Simulation summary

We ran HSE06 on tetragonal BaMnAgP [#129] and found that its calculated bandgap energy is 0.0 eV. We ran HSE06 on MnCrSnO6 [P42nm] and found that its maximum absolute local magnetic moment on Mn (atomic-sphere integration) is 2.63 Bohr magnetons and its maximum absolute local magnetic moment on Cr (atomic-sphere integration) is 1.73 Bohr magnetons. We ran r2SCAN+rVV10 on orthorhombic PbBeF4 [#62] and found that its hole effective mass along the c axis is 2.7 mₑ, its hole mass along the a-axis is 3.1 mₑ and its m*h,b is 12 mₑ. When IrPdSi [Pnma] is calculated with r2SCAN, the average interband ε₂ between 800 and 2500 nm is 33.